Simulation summary

Task: estimate the B2GP-PLYP-D3(BJ)//ωB97X-D3(BJ) result for the gas-phase dissociation Hf(NMe2)3(OSiH3) → Hf(NMe2)2(OSiH3) + NMe2 (remark: not checked against measurements).
Answer: D_0 4.19 eV